Simulation summary

SCAN run on (110)-oriented NaGaO2 surface [I-42d], t_film = 3.7 Å (remark: doubtful: it includes the strain energy of another functional's geometry) finished: surface energy = 0.8 J/m2
MACE-MPA-0 (machine-learned potential) run on (100)-oriented Y4SiSe3 surface [I4/mmm], t_film = 5.7 Å finished: surface energy = 0.6 J/m2
DFT (r2SCAN) run on (100)-oriented Ag2AlBO4 surface [I-4], t_film = 4.8 Å finished: surface energy = 1.3 J/m2
r2SCAN+rVV10 run on (100)-oriented Ba2CdBi2 surface [Cmc21], t_film = 10.0 Å finished: surface energy = 0.7 J/m2
DFT (r2SCAN) run on MgNbZn2 [P4/mmm], (110) surface, 4.1 Å film finished: surface energy = 1.3 J/m2
Stillinger-Weber (force field) run on (10-10)-oriented Cd3S2Se surface [P63mc], t_film = 10.9 Å finished: surface energy = 0.7 J/m2
r2SCAN+rVV10 run on (001)-oriented Ni2Cu surface [C2/c], t_film = 8.1 Å (remark: doubtful: it includes the strain energy of another functional's geometry) finished: surface energy = 2.2 J/m2
DFT-PBEsol run on (0001)-oriented MoGe2 surface [P6222], t_film = 13.5 Å finished: surface energy = 1.6 J/m2
DFT-PBEsol run on (110)-oriented SrCaZnAs2 surface [Cmc21], t_film = 8.2 Å finished: surface energy = 1.0 J/m2
hybrid DFT (HSE06) run on LaRhAgGa2 [P4/nmm], (100) surface, 6.5 Å film (remark: doubtful: it includes the strain energy of another functional's geometry) finished: surface energy = 1.2 J/m2
HSE12 run on Ir2B3 [P63/mmc], (10-10) surface, 10.7 Å film (remark: doubtful: it includes the strain energy of another functional's geometry) finished: surface energy = 1.8 J/m2
hybrid DFT (HSE06) run on (010)-oriented CaYCuTe3 surface [P21/m], t_film = 4.2 Å finished: surface energy = 0.4 J/m2
MACE-MPA-0 (machine-learned potential) run on (010)-oriented ordered Zr0.5Ti0.5PtSi surface [Pmc21], t_film = 14.9 Å finished: surface energy = 2.0 J/m2
hybrid DFT (HSE06) run on (100)-oriented CdSnWO6 surface [P42nm], t_film = 7.3 Å finished: surface energy = 0.8 J/m2
MACE-MPA-0 (machine-learned potential) run on (110)-oriented Mg4In2N surface [I41/amd], t_film = 4.6 Å finished: surface energy = 0.8 J/m2
hybrid DFT (HSE06) run on (110)-oriented Pb2Ti3O8 surface [C2/m], t_film = 10.6 Å finished: surface energy = 0.5 J/m2
SOGGA run on Ba2NiF6 [P-3m1], (10-10) surface, 9.9 Å film (remark: doubtful: it includes the strain energy of another functional's geometry) finished: surface energy = 0.6 J/m2
MACE-MPA-0 (machine-learned potential) run on (010)-oriented RhCo4Pt3 surface [C2/m], t_film = 5.3 Å finished: surface energy = 2.1 J/m2
r2SCAN+rVV10 run on (100)-oriented CoAu2Zn5 surface [I4/mmm], t_film = 5.9 Å (remark: doubtful: it includes the strain energy of another functional's geometry) finished: surface energy = 1.5 J/m2
hybrid DFT (HSE06) run on TlCuBiCl6 [C2], (100) surface, 3.5 Å film finished: surface energy = 0.1 J/m2
DFT-PBEsol run on (001)-oriented CaIr4Si2 surface [P42/mnm], t_film = 3.8 Å finished: surface energy = 2.2 J/m2
DFT-PBEsol run on (110)-oriented ZrInSn2 surface [P4/mmm], t_film = 10.9 Å finished: surface energy = 0.7 J/m2
DFT (r2SCAN) run on (010)-oriented K2CdSbH surface [P21/m], t_film = 9.6 Å finished: surface energy = 0.3 J/m2
DFT-PBEsol run on Sc5Pt4Zn [P4/mmm], (110) surface, 9.4 Å film finished: surface energy = 1.4 J/m2